Calculated properties

crystal  system  method  remark  C Bader charge (ground state) [e]  atoms-in-molecules (AIM) charge on C with the core vacancy present and its charge counted [e]  ΔN_Bader of the adsorbate (core-hole state minus ground state, overestimates charge transfer)
amorphous SiO2 with 4.1 OH per nm²  C atom (in C3H8ClOSi; bonded to 2 H, C and Si) of the adsorbed product of the step O-Si(nPr)Cl2* + H2O → O-Si(nPr)Cl(OH)* + HCl (earlier: Si(nPr)Cl3 binds at O-H and loses Cl as HCl), coverage 0.69 per nm²  r²SCAN on r²SCAN+rVV10 geometries  one small patch, and a learned potential made the glass; the surface is metastable, as it has a lower form; the product may have lower forms  -0.73  -1.42  0.07
(0001) face of ruthenium with 25% of its hcp hollows filled by oxygen in a 2×2 superstructure  C atom (bonded to 3 H and S) of intact adsorbed MeSH, adsorbate coverage of 0.99 per nm²  r²SCAN on r²SCAN+rVV10 geometries  -  -0.15  -1.13  0.55
bare Mo(110) slab  C atom (in CF; bonded to F, and to 4 Mo of the surface) of reacted CF2 (split into CF (on Mo) and F (on Mo)), adsorbate coverage of 0.89 per nm²  r²SCAN on r²SCAN+rVV10 geometries  other products may be lower  -0.33  -0.69  1.08